- reaction (CH3)2NNH2* → CH3N(CH2)NH2* + H* on Ru(0001) precovered with 1.3 hfac per nm², 1.59 nm² cell, hfac: hexafluoroacetylacetonate: harmonic transition-state theory on optB88-vdW//rev-vdW-DF2 (remark: the same calculation in rev-vdW-DF2 missed its lab check on clean surfaces' barriers; may be too fast, as any rise to the separated fragments isn't counted) log10 of the forward rate constant in s⁻¹ at 200 °C 7.1, log10 of the forward rate constant in s⁻¹ at 300 °C 8.1, log10 of the forward rate constant in s⁻¹ at 400 °C 8.8
- pre-reaction complex of the gas-phase ligand exchange WOF4 + Al(C2H5)3 → WO(C2H5)F3 + Al(C2H5)2F, singlet: r2SCAN-D4//ωB97X-D3(BJ) (remark: not checked against measurements) enthalpy minus the summed enthalpies of the isolated reactants, all at 298 K -41.9 kJ/mol
- diamond cubic silicon [Fd-3m], complex formed by a vacancy and a substitutional selenium impurity, in its lowest form at each charge: DD-r2SCAN relaxation volume of the defect with charge +1, electron chemical potential at the VBM -10.3 Å³, relaxation volume in charge state +1 with the Fermi level at the conduction band minimum -13.0 Å³, lowest (most negative or least positive) strain derivative of the formation energy among defect orientations, (001) biaxial tension, charge state +1, Fermi level at the valence band maximum 29 meV/%, largest (most positive) strain derivative of the formation energy among defect orientations, (001) biaxial tension, charge state +1, Fermi level at the valence band maximum 183 meV/%, strain derivative of the defect formation energy for uniaxial stress along [110] (tensile strain positive), charge state +1, E_F at the VBM, minimum over defect orientations -22 meV/%, formation energy change per unit tensile strain under [110] uniaxial stress, highest value over orientations, q = +1, E_F at the valence band maximum 193 meV/%
- gas-phase reaction of Nb(N(CH3)2)5 with N2H4 to form Nb(N(CH3)2)4(NH2NH) and HN(CH3)2: r2SCAN-D4//ωB97X-D3(BJ) (remark: the same calculation in ωB97M-V missed its lab check on activation energies) ΔH‡(298 K) relative to separated reactants on the singlet surface 21.4 kJ/mol
- octafluorocyclobutane adsorbed on bare hexagonal La2O3(0001), coverage 0.83 per nm², intact: r2SCAN+rVV10 (remark: not checked against measurements) energy of adsorption, negative when adsorption is favorable -0.59 eV
- the reaction Si2H6* → 2 SiH3* on Si-terminated NiSi2(111) precovered with 1.7 PF3 per nm², 1.15 nm² cell: optB88-vdW//rev-vdW-DF2 (remark: the same calculation in rev-vdW-DF2 missed its lab check on clean surfaces' barriers; only an estimate, as no saddle converged) activation barrier relative to the adsorbed reactant 0.87 eV, energy of the activated complex relative to the reactant in the gas phase 0.33 eV, difference in gas-referenced transition-state energy between the covered and clean surfaces (covered − clean) -0.15 eV
- hafnium silicate [I41/amd], vanadium replacing hafnium, net spin 2 μB at charge -1 and 3 μB at charge -2: HISS total mass-weighted distortion ΔQ (-1/-2) 2.38 amu^½ Å, maximum atomic displacement between charge states -1 and -2 0.27 Å
- Ce-alloyed polar Pca2₁ Hf0.5Zr0.5O2 with Ce on 6.25% of cation sites, clamped to the polar phase's (001) plane at +3% biaxial strain, in its own lowest orientation, one quasi-random Hf15Zr15Ce2O64 cell: r2SCAN+rVV10 ECN(Ce) 6.6, d_mean(Ce), bond length 2.281 Å, ECN(Hf) 6.5, d_mean(Hf), bond length 2.141 Å, ECN(Zr) 6.5, d_mean(Zr), bond length 2.155 Å